Simulation summary

formula & space group & functional & result \\
\hline
ZrRhCu4 & F-43m & r²SCAN & 4d-projected local density of states at the Fermi level per eV per zirconium atom 1.52; 4d-projected local density of states at the Fermi level per eV per rhodium atom 0.54; 3d-projected local density of states at the Fermi level per eV per copper atom 0.24 \\
Zr2PSe2 & R-3m & r2SCAN+rVV10 & 4d-projected local density of states at the Fermi level per eV per zirconium atom 0.51; 3p-projected local density of states at the Fermi level per eV per phosphorus atom 0.076; 4p-projected local density of states at the Fermi level per eV per selenium atom 0.16 \\
La3Pd4Zn2 & C2/m & r²SCAN & 5d-projected local density of states at the Fermi level per eV per lanthanum atom 1.02; 4f-projected local density of states at the Fermi level per eV per lanthanum atom 0.093; 4d-projected local density of states at the Fermi level per eV per palladium atom 0.14; 3d-projected local density of states at the Fermi level per eV per zinc atom 0.007 \\
Sc6SiTe5 & C2/m & r²SCAN & 3d-projected local density of states at the Fermi level per eV per scandium atom 1.12; 3p-projected local density of states at the Fermi level per eV per silicon atom 0.032; 5s-projected local density of states at the Fermi level per eV per tellurium atom 0.003; 5p-projected local density of states at the Fermi level per eV per tellurium atom 0.056 \\
MgZn3Ga & P21/m & r²SCAN & 3d-projected local density of states at the Fermi level per eV per zinc atom 0.006; 4s-projected local density of states at the Fermi level per eV per gallium atom 0.052; 4p-projected local density of states at the Fermi level per eV per gallium atom 0.24 \\
BaCa2Au3 & Cmmm & r²SCAN & 5d-projected local density of states at the Fermi level per eV per barium atom 0.89; 3d-projected local density of states at the Fermi level per eV per calcium atom 0.57; 5d-projected local density of states at the Fermi level per eV per gold atom 0.050 \\
Sm3Co2Ge4 & C2/m & r²SCAN & 5d-projected local density of states at the Fermi level per eV per samarium atom 0.55; 3d-projected local density of states at the Fermi level per eV per cobalt atom 0.72; 4s-projected local density of states at the Fermi level per eV per germanium atom 0.020; 4p-projected local density of states at the Fermi level per eV per germanium atom 0.19 \\
rocksalt InP & - & r²SCAN & 5s-projected local density of states at the Fermi level per eV per indium atom 0.082; 5p-projected local density of states at the Fermi level per eV per indium atom 0.085; 3p-projected local density of states at the Fermi level per eV per phosphorus atom 0.91 \\
Ni2PdAs & Cmcm & r²SCAN & 3d-projected local density of states at the Fermi level per eV per nickel atom 0.54; 4d-projected local density of states at the Fermi level per eV per palladium atom 0.22; 4s-projected local density of states at the Fermi level per eV per arsenic atom 0.065; 4p-projected local density of states at the Fermi level per eV per arsenic atom 0.28 \\
Sr2NbO4 & I4/mmm & r²SCAN & 4d-projected local density of states at the Fermi level per eV per strontium atom 0.064; 4d-projected local density of states at the Fermi level per eV per niobium atom 1.22; 2p-projected local density of states at the Fermi level per eV per oxygen atom 0.068 \\
In6Ga2Bi & C2/m & r²SCAN & 5s-projected local density of states at the Fermi level per eV per indium atom 0.12; 5p-projected local density of states at the Fermi level per eV per indium atom 0.27; 4s-projected local density of states at the Fermi level per eV per gallium atom 0.091; 4p-projected local density of states at the Fermi level per eV per gallium atom 0.30; 6s-projected local density of states at the Fermi level per eV per bismuth atom 0.033; 6p-projected local density of states at the Fermi level per eV per bismuth atom 0.46 \\
NbCoNiB2 & I-4m2 & r²SCAN & 4d-projected local density of states at the Fermi level per eV per niobium atom 0.66; 3d-projected local density of states at the Fermi level per eV per cobalt atom 0.65; 3d-projected local density of states at the Fermi level per eV per nickel atom 0.39; 2p-projected local density of states at the Fermi level per eV per boron atom 0.12 \\
La4AsPSe2 & P2/m & r2SCAN+rVV10 & 5d-projected local density of states at the Fermi level per eV per lanthanum atom 0.60; 4f-projected local density of states at the Fermi level per eV per lanthanum atom 0.10; 4s-projected local density of states at the Fermi level per eV per arsenic atom 0.001; 4p-projected local density of states at the Fermi level per eV per arsenic atom 0.070; 3p-projected local density of states at the Fermi level per eV per phosphorus atom 0.059; 4p-projected local density of states at the Fermi level per eV per selenium atom 0.062 \\
CaPtBr5 & C2/c & r2SCAN+rVV10 & 3d-projected local density of states at the Fermi level per eV per calcium atom 0.003; 5d-projected local density of states at the Fermi level per eV per platinum atom 0.31; 4p-projected local density of states at the Fermi level per eV per bromine atom 0.075 \\
K3Li2AlF9 & P-3m1 & r²SCAN & 3p-projected local density of states at the Fermi level per eV per aluminum atom 0.00; 2p-projected local density of states at the Fermi level per eV per fluorine atom 0.32 \\
BaY2Pt9 & R-3m & r²SCAN & 5d-projected local density of states at the Fermi level per eV per barium atom 0.40; 4d-projected local density of states at the Fermi level per eV per yttrium atom 0.44; 5d-projected local density of states at the Fermi level per eV per platinum atom 0.57 \\
YCoRuSi2 & I-4m2 & r²SCAN & 4d-projected local density of states at the Fermi level per eV per yttrium atom 0.49; 3d-projected local density of states at the Fermi level per eV per cobalt atom 0.46; 4d-projected local density of states at the Fermi level per eV per ruthenium atom 0.37; 3p-projected local density of states at the Fermi level per eV per silicon atom 0.14 \\
La5Co2Ga & I4/mcm & r²SCAN & 5d-projected local density of states at the Fermi level per eV per lanthanum atom 0.61; 4f-projected local density of states at the Fermi level per eV per lanthanum atom 0.088; 3d-projected local density of states at the Fermi level per eV per cobalt atom 0.48; 4s-projected local density of states at the Fermi level per eV per gallium atom 0.023; 4p-projected local density of states at the Fermi level per eV per gallium atom 0.64 \\
Pt15ZnSn4 & P4/mmm & r²SCAN & 5d-projected local density of states at the Fermi level per eV per platinum atom 0.55; 3d-projected local density of states at the Fermi level per eV per zinc atom 0.003; 5s-projected local density of states at the Fermi level per eV per tin atom 0.007; 5p-projected local density of states at the Fermi level per eV per tin atom 0.025 \\
ScFeAl & Amm2 & r²SCAN & 3d-projected local density of states at the Fermi level per eV per scandium atom 0.44; 3d-projected local density of states at the Fermi level per eV per iron atom 0.41; 3p-projected local density of states at the Fermi level per eV per aluminum atom 0.21 \\
Pd4Au5Zn2 & P2/m & r²SCAN & 4d-projected local density of states at the Fermi level per eV per palladium atom 0.22; 5d-projected local density of states at the Fermi level per eV per gold atom 0.091; 3d-projected local density of states at the Fermi level per eV per zinc atom 0.005 \\
BaMgIrGa2 & P4/mmm & r²SCAN & 5d-projected local density of states at the Fermi level per eV per barium atom 1.10; 5d-projected local density of states at the Fermi level per eV per iridium atom 0.47; 4s-projected local density of states at the Fermi level per eV per gallium atom 0.013; 4p-projected local density of states at the Fermi level per eV per gallium atom 0.27 \\
YFeSi & Pnma & r²SCAN & 4d-projected local density of states at the Fermi level per eV per yttrium atom 0.37; 3d-projected local density of states at the Fermi level per eV per iron atom 0.56; 3p-projected local density of states at the Fermi level per eV per silicon atom 0.12 \\
Zr3Ir2CuZnGa2 & Amm2 & r²SCAN & 4d-projected local density of states at the Fermi level per eV per zirconium atom 0.60; 5d-projected local density of states at the Fermi level per eV per iridium atom 0.54; 3d-projected local density of states at the Fermi level per eV per copper atom 0.086; 3d-projected local density of states at the Fermi level per eV per zinc atom 0.009; 4s-projected local density of states at the Fermi level per eV per gallium atom 0.041; 4p-projected local density of states at the Fermi level per eV per gallium atom 0.35 \\